Calculations on AgZn₃ScO₅ in R3m, rhombohedral with r²SCAN yield a crystal density of 5.64 g/cc, a formation energy with respect to competing phases of 2 meV/atom and a cohesive energy of the solid of 4.51 eV atom⁻¹.